First-principles data

crystal; case; functional; remark; result
Si3N4 on polar-face GaN; "N vacancy (charge -1; 6.0 Å into the GaN from the interface at the N face (000-1) of GaN; nearest its centre are Ga at 1.8 Å, Ga at 1.8 Å and Ga at 1.8 Å) in a stack"; PBEsol on HSE06 geometries; "atoms' shifts narrowly missed their lab check; one small model of the interface"; "initial-state Ga 2p binding-energy shift caused by the defect (mean over 4 atoms 1.8 Å from the defect's centre) -0.33 eV; initial-state N 1s binding-energy shift caused by the defect (one atom 3.0 Å from the defect's centre) -0.16 eV; initial-state N 1s binding-energy shift caused by the defect (mean over 2 atoms 3.1 Å from the defect's centre, the lower in value of 2 sorts there) -0.30 eV; initial-state N 1s binding-energy shift caused by the defect (mean over 2 atoms 3.1 Å from the defect's centre, the higher in value of 2 sorts there) -0.25 eV; initial-state Ga 2p binding-energy shift caused by the defect (one atom 3.1 Å from the defect's centre) -0.37 eV; initial-state N 1s binding-energy shift caused by the defect (mean over 3 atoms 3.2 Å from the defect's centre) -0.49 eV"
bilayer of a-Al2O3 on top of a-InGa3Zn2O8; "interstitial H (charge +1; 0.9 Å into the amorphous InGa3Zn2O8 from the interface; nearest its centre are H at 0.0 Å, O at 1.0 Å and O at 1.9 Å) in a stack"; PBEsol on HSE06 geometries; "atoms' shifts narrowly missed their lab check; one small model of the interface"; "initial-state Ga 2p binding-energy shift caused by the defect (one atom 2.5 Å from the defect's centre, the higher in value of 2 sorts there) 0.41 eV; initial-state Zn 2p binding-energy shift caused by the defect (one atom 2.9 Å from the defect's centre) 0.26 eV; initial-state O 1s binding-energy shift caused by the defect (mean over 2 atoms 2.9 Å from the defect's centre) 0.20 eV; initial-state O 1s binding-energy shift caused by the defect (one atom 3.0 Å from the defect's centre) 0.43 eV; initial-state Ga 2p binding-energy shift caused by the defect (one atom 3.1 Å from the defect's centre) 0.15 eV; initial-state O 1s binding-energy shift caused by the defect (one atom 3.2 Å from the defect's centre, the lower in value of 2 sorts there) 0.17 eV"
amorphous SiO2 on amorphous InGaZnO4; "O vacancy with added H (charge +3; 3.0 Å into the amorphous InGaZnO4 from the interface; nearest its centre are H at 0.0 Å, O at 1.0 Å and Zn at 2.4 Å) in a stack"; PBEsol on HSE06 geometries; "atoms' shifts narrowly missed their lab check; one small model of the interface; includes a wider rearrangement of the stack; an unsure alignment; atoms move off their sites; the passivant doesn't stay bonded at the defect"; "initial-state Ga 2p binding-energy shift caused by the defect (one atom 3.4 Å from the defect's centre) -0.17 eV; initial-state O 1s binding-energy shift caused by the defect (one atom 3.4 Å from the defect's centre) -0.48 eV; initial-state O 1s binding-energy shift caused by the defect (one atom 3.7 Å from the defect's centre) 0.51 eV; initial-state In 3d binding-energy shift caused by the defect (one atom 3.8 Å from the defect's centre) 0.09 eV"